DFT results

HF-adsorbed AlN(10-10) (surface density 9.7 HF nm⁻², no preadsorbed species), surface unit cell of 0.93 nm² by r2SCAN+rVV10 (remark: a rebuilt layer, which a real surface needn't reach) → highest occupied level of the slab's upper half (relative to vacuum) -6.84 eV, lowest unoccupied level of the slab's upper half (relative to vacuum) -2.06 eV
structurally rearranged NH2- and NH-functionalized amorphous Si3N4 that has adsorbed 3.4 HCl molecules per square nanometer, surface unit cell of 1.16 nm² by r2SCAN+rVV10 (remark: a rebuilt layer, which a real surface needn't reach; one patch of a glass that a learned potential made) → highest occupied level of the slab's upper half (relative to vacuum) -5.80 eV, lowest unoccupied level of the slab's upper half (relative to vacuum) -1.37 eV
hydroxylated monoclinic HfO2(001), with 7.6 bridging OH per nm², after replacing 7.6 OH per nm² by Cl, surface unit cell of 1.05 nm² by r2SCAN+rVV10 → highest occupied level of the slab's upper half (relative to vacuum) -7.73 eV, lowest unoccupied level of the slab's upper half (relative to vacuum) -3.38 eV
low-quartz SiO2(0001), initially bare with surface Si-O-Si linkages, after 3.5 O per square nanometer are each substituted with 2 Cl, surface unit cell of 1.44 nm² by r2SCAN+rVV10 (remark: a rebuilt layer, which a real surface needn't reach) → highest occupied level of the slab's upper half (relative to vacuum) -8.57 eV, lowest unoccupied level of the slab's upper half (relative to vacuum) -2.18 eV